{"compound": "Ga4TeSeS2", "space_group": "P3m1", "method": "LDA", "lowest optical phonon at the zone centre (negative if imaginary) [cm⁻¹]": 16.28}
{"compound": "BiSbSe3", "system": "sheet, strained +1.5% along both in-plane axes", "method": "PET-OMAD-S+D3(BJ) (machine-learned potential)", "lowest optical phonon at the zone centre (negative if imaginary) [cm⁻¹]": 45.88}
{"compound": "Sn2Ge3Si7", "space_group": "Cm", "method": "PET-MAD-S 1.6 (machine-learned potential)", "lowest optical phonon at the zone centre (negative if imaginary) [cm⁻¹]": 44.05}
{"compound": "MnCrB7C", "space_group": "Pm", "method": "MACE-MPA-0 (machine-learned potential)", "lowest optical phonon at the zone centre (negative if imaginary) [cm⁻¹]": 178.3}
{"compound": "wurtzite cadmium telluride", "system": "(0001) in-plane biaxial strain of +1%", "method": "revPBE", "lowest optical phonon at the zone centre (negative if imaginary) [cm⁻¹]": 29.75}
{"compound": "1T-TaSe2", "space_group": "P-3m1", "system": "-1.5% biaxial strain in the (0001) plane", "method": "PBE+D3(BJ)", "lowest optical phonon at the zone centre (negative if imaginary) [cm⁻¹]": 156.9}
{"compound": "HfPtSi", "space_group": "F-43m", "system": "in the TiPtSi lattice", "method": "GGA-PBE", "lowest optical phonon at the zone centre (negative if imaginary) [cm⁻¹]": 212.6, "mean electronic relative permittivity": 14.63, "long-wavelength refractive index (mean over directions)": 3.825, "birefringence (extraordinary less ordinary index)": 0.000}
{"compound": "MoSSe", "space_group": "P63mc", "system": "(0001) in-plane biaxial strain of +0.8%", "method": "MACE-MPA-0+D3(BJ) (machine-learned potential)", "lowest optical phonon at the zone centre (negative if imaginary) [cm⁻¹]": 23.51}
{"compound": "LiBiZr2O6", "space_group": "R3", "method": "MACE-MPA-0 (machine-learned potential)", "lowest optical phonon at the zone centre (negative if imaginary) [cm⁻¹]": 101.8}
{"compound": "AlBNAs", "space_group": "P-6m2", "method": "PET-OMat-S+D3(BJ) (machine-learned potential)", "lowest optical phonon at the zone centre (negative if imaginary) [cm⁻¹]": -127.2}
{"compound": "MoAl", "space_group": "Cmmm", "system": "[100] axis strained uniaxially by +4.5%", "method": "r²SCAN", "lowest optical phonon at the zone centre (negative if imaginary) [cm⁻¹]": 127.6}
{"compound": "PtAgCu2", "space_group": "P2", "method": "MACE-MPA-0 (machine-learned potential)", "lowest optical phonon at the zone centre (negative if imaginary) [cm⁻¹]": 47.84}